Formula, Case, Theory, Remark, Result
In on Si's site near the interface of amorphous SiO2 on amorphous InGaZnO4, "5.8 Å into the amorphous SiO2 from interface 2, at a site bonded to 4 O", HISS, one site in one model; involves a charge at which the stack's own anions bond to each other; not converged with the cell's size; the same calculation in HSE06 missed its lab check, transition level above valence band of amorphous InGaZnO4 (+2/+1) 1.92 eV; transition level above valence band of amorphous InGaZnO4 (+1/-1) 1.96 eV
Mg on Ga's site near the interface of amorphous Al2O3 on amorphous InGaZnO4, "0.2 Å into the amorphous InGaZnO4 from interface 2, at a site bonded to 5 O", DFT-HSE06, one site in one model; the glass itself may hold the carrier; involves a charge at which the stack's own anions bond to each other; this method missed its lab check, transition level above valence band of amorphous InGaZnO4 (+1/-1) 1.74 eV; transition level below conduction band of amorphous InGaZnO4 (+1/-1) 0.88 eV; transition level above valence band of amorphous Al2O3 (+1/-1) 1.61 eV; transition level below conduction band of amorphous Al2O3 (+1/-1) 3.82 eV
O interstitial near the amorphous HfO2/amorphous InGaZnO4 interface, "1.1 Å into the amorphous HfO2 from interface 2, bonded to 1 Hf + 1 O + 1 Zn at charge +2, bonded to 3 Hf at charge -2", TASK, one site in one model; one charge is only metastable; the glass itself may hold the carrier; its depth differs with its charge; the same calculation in HSE06 missed its lab check, transition level above valence band of amorphous InGaZnO4 (+2/0) 0.19 eV; transition level above valence band of amorphous InGaZnO4 (+1/0) -0.15 eV